Computed values

- BaAgAlF₆ (barium silver aluminum fluoride) (P312, no. 149): DFT-PBEsol average electron effective mass 0.59 mₑ
- Mg₂ZrTiO₆ (magnesium zirconium titanium oxide) (P4/mmm, no. 123): hybrid DFT (HSE06) average electron effective mass 0.32 mₑ
- Na₄TeO₅ (I4, no. 79), (110)-plane biaxial strain: -0.5%: hybrid DFT (HSE06) average electron effective mass 0.48 mₑ
- chalcopyrite CuGaS₂ (I-42d, no. 122), -1% [110] uniaxial strain: DFT-PBEsol average electron effective mass 0.12 mₑ; vs experiment: unstrained CuGaS2 (I-42d): electron mass 0.13 m_e (phase-shift-difference)
- BeCN₂ (I-42d, no. 122), (001)-plane biaxial strain: +1.5%: hybrid DFT (HSE06) average electron effective mass 0.85 mₑ
- ZrSn₅N₈ (zirconium tin nitride) (R-3m, no. 166): DFT-PBEsol average electron effective mass 0.13 mₑ
- Li₂InAlSSe₃ (P1, no. 1): DFT-PBEsol average electron effective mass 0.27 mₑ
- ScPb₂TaO₆ (scandium lead tantalum oxide) (P4/mmm, no. 123), pressurized to 8 GPa: vdW-DF-cx (remark: doubtful) average electron effective mass 0.42 mₑ
- BaSrHf2O6 (R3m), on the lattice of BaSrTi2O6: DFT (r2SCAN) average electron effective mass 0.43 mₑ
- PbZnTe2 (R3m), +1% biaxial strain in the (0001) plane: rVV10 (remark: doubtful) average electron effective mass 0.36 mₑ
- BaCaPH (P6₃mc, no. 186): HLE17 average electron effective mass 1.56 mₑ
- 6H-SiC (P6₃mc, no. 186): DFT (r2SCAN) (remark: doubtful: the k-points may have missed a band edge, or a crossing of bands) average electron effective mass 0.59 mₑ; vs experiment: electron mass 0.69 m_e (6H)
- C6H9N5Pd (P-1): TASK (remark: doubtful) average electron effective mass 6.05 mₑ
- Rb₂PtF₆ (rubidium platinum fluoride) (P-3m1, no. 164): SCAN (remark: doubtful) average electron effective mass 3.46 mₑ
- In₃GaS₄ (indium gallium sulfide) (Cm, no. 8): r2SCAN+D3(BJ) average electron effective mass 0.19 mₑ
- chalcopyrite CdSiP₂, -2.4% strain along [110], no Poisson relaxation: GLLB-SC average electron effective mass 0.35 mₑ
- Pb5ZnSe6 (C2/m), +2% uniaxial strain along [001]: DFT (r2SCAN) average electron effective mass 0.19 mₑ
- MgCl₂ (magnesium chloride), 2D sheet: HSE12s average electron effective mass 0.41 mₑ
- LaH2Br (R-3m), +2.25% shear strain between [11-20] and [0001]: vdW-DF average electron effective mass 3.54 mₑ
- ZnSnAsP (I212121), +1.2% uniaxial strain along [100]: DFT (r2SCAN) average electron effective mass 0.06 mₑ
- C₆H₂B₂Cl₂Se₄ (P-1, no. 2): rev-vdW-DF2 average electron effective mass 1.35 mₑ
- C4H4O2 (P-1): r2SCAN+D3(BJ) (remark: doubtful) average electron effective mass 3.45 mₑ
- post-aragonite CaCO3 (Pmmn): hybrid DFT (HSE06) (remark: doubtful) average electron effective mass 3.53 mₑ
- tetragonal LaVO4 (I41/amd): EV93 average electron effective mass 1.34 mₑ
- Cd4Pb3S6Se (R3m), on the lattice of Cd4Hg3S6Se: DFT (r2SCAN) (remark: doubtful) average electron effective mass 0.32 mₑ
- CuAgAl₂S₂Te₂ (C2, no. 5), P1 site ordering, fraction of unlike pairs = 50%: AM05 average electron effective mass 0.19 mₑ
- C4H20B4Cl2P2O6 (P-1): DFT (LDA) (remark: doubtful) average electron effective mass 8.48 mₑ
- wurtzite GaAs (P63mc), +1.5% biaxial strain in the (11-20) plane: MS2 average electron effective mass 0.04 mₑ; vs experiment: unstrained GaAs (phase not stated): electron mass 0.066 m_e (at Γ)
- As₂SSe₂ (C2/m, no. 12), pressurized to 1 GPa: rMS-RPBEl average electron effective mass 0.15 mₑ
- KBa₂O₆I (Fm-3m, no. 225): hybrid DFT (HSE06) average electron effective mass 0.47 mₑ
- AlSiO₃ (P-31m, no. 162): r2SCAN-L (remark: doubtful) average electron effective mass 2.55 mₑ
- Ca₃Mg₆Sb₂PAs₃ (P31m, no. 157): DFT (r2SCAN) average electron effective mass 0.37 mₑ